| crystal | symmetry | system | functional | remark | result | experiment |
|---|---|---|---|---|---|---|
| Zr5CSb3 (0001) surface | P63/mcm | - | r2SCAN | - | WF 3.26 eV | - |
| Mg4NiMn3O8 | C222 | - | r2SCAN+U | - | theoretical density 4.69 g/cm^3; ΔE vs. competing phases 27 meV atom⁻¹ | - |
| LaCu2Au4 | Pna21 | nonmagnetic calculation | r2SCAN | - | calculated band gap Eg 0.00 eV | - |
| sodium metaantimonate (010) surface | Cmcm | - | r2SCAN | - | surface energy per unit area 0.70 J/m² | - |
| pyrochlore bismuth ruthenium oxide | - | - | r2SCAN | - | mean atomic volume 12.5 Å³/atom | - |
| ScInSb2 | P3m1 | - | r2SCAN+rVV10 | - | theoretical density 5.53 g/cm^3; ΔE vs. competing phases 221 meV atom⁻¹; E_coh 3.56 eV atom⁻¹; N(EF) 0.07 per eV per atom | - |
| La6O8(O2) | C2/m | - | r2SCAN | - | theoretical density 6.28 g/cm^3; ΔE vs. competing phases 31 meV atom⁻¹; E_coh 6.70 eV atom⁻¹ | - |
| ZrNbAl | Pmmm | - | r2SCAN | - | mean atomic volume 18.7 Å³/atom | - |
| ordered Mg0.5Cd0.5GeAsP | C2 | - | r2SCAN+rVV10 | - | compression modulus 68 GPa | - |
| calcio-olivine (C2S) | - | - | HSE06 | - | calculated smallest direct band-gap energy Eg,dir 6.06 eV | - |
| magnesium diphosphate | P42/ncm | - | r2SCAN+rVV10 | - | formation enthalpy -2.66 eV atom⁻¹ | - |
| LaMoGa | Pmmn | - | r2SCAN | - | mean atomic volume 24.0 Å³/atom | - |
| NaUTaO6 | Pnma | - | r2SCANh | - | mean atomic volume 17.1 Å³/atom | - |
| I2O5 | P21/c | (011) surface | r2SCAN | - | surface energy per unit area 0.30 J/m² | - |
| VNiSi (21-31) surface | P-62m | - | r2SCAN | - | surface energy per unit area 2.58 J/m² | - |
| Fe4Ge3 | P21/m | - | r2SCAN | - | magnetic moment per atom 0.00 μB/atom | - |
| Hf3TaRh | I4mm | - | r2SCAN | - | mean atomic volume 19.2 Å³/atom | - |
| hcp ruthenium metal | P63/mmc | - | r2SCAN | - | formation enthalpy 0.00 eV atom⁻¹ | - |
| ZrO2 | C2/m | - | r2SCAN | - | rigidity modulus 32 GPa; elastic modulus (E) 84 GPa | ZrO2 (monoclinic, P21/c): shear modulus 96 GPa (polycrystal, 298 K); ZrO2 (phase not stated): Young's modulus 200 GPa (ceramic, in tension) |
| YGa3Ge | P21/m | no spin | r2SCAN | - | theoretical density 6.08 g/cm^3; E_coh 3.69 eV atom⁻¹; N(EF) 0.153 per eV per atom | - |
| CaNi3Se4 | Pmma | - | r2SCAN | - | theoretical density 5.79 g/cm^3; ΔE vs. competing phases 55 meV atom⁻¹; E_coh 4.06 eV atom⁻¹ | - |
| Hf3Mn2GaN | Imma | - | r2SCAN | the magnetic order is undecided | maximum on-site magnetic moment 3.36 μ_B; Js 0.00 T; absolute DOS spin polarization at EF 0.00 %; energy of the lowest non-ferromagnetic order relative to the ferromagnetic state -86.6 meV per magnetic atom | - |
| Mg2Zr5O12 (01-1) surface | P-1 | - | r2SCAN | - | surface energy per unit area 1.06 J/m² | - |
| Fe2Rh3Si | P-3m1 | - | r2SCAN | - | formation enthalpy -0.44 eV atom⁻¹ | - |